Simulation summary

Sn2TeSe6 (C2/m); PET-OMat-S+D3(BJ) (machine-learned potential); lowest zone-centre optic mode frequency (negative when imaginary): 41.33 cm^-1
W2SSeTe2 (P3m1), As substituting for Se, 1 in 4; HSE06; computed occupied-unoccupied gap: 0.000 eV
CaCuF5 (C2/c), Na at the Ca position (Na_Ca), 1 out of 4; r2SCAN+D3(BJ)-ATM (remark: not the ground state; doubtful: it includes the strain energy of another functional's geometry); substitutional energy: 7.04 eV
Ir3Cu4Al3(100) (P2/m), d_slab = 16.9 Å; HSE06 (remark: doubtful: it includes the strain energy of another functional's geometry); E_surf: 1.93 J/m2
GaAlAsSb (P3m1), neutral Ga vacancy, 36-atom cell; r2SCAN; mean radial displacement of the defect's first coordination shell (positive outward): -0.113 angstrom; largest displacement of a host atom: 0.435 angstrom
Hg4STe3 (P-4m2); LC-ωPBE; computed largest spacing between adjacent energy levels near the Fermi level: 4.332 eV; computed occupied-unoccupied gap: 4.332 eV
BaCa2Mg9 (C2/m), Cd substituting for Mg (site 2 of 3), 1 in 27; r2SCAN; substitutional energy: -0.43 eV
Mg3CdZn2O6 (C222), neutral vacancy on the Zn sublattice (V_Zn), simulation box of 48 atoms; r2SCAN+D3(BJ)-ATM; computed largest spacing between adjacent energy levels near the Fermi level: 1.888 eV; computed occupied-unoccupied gap: 0.025 eV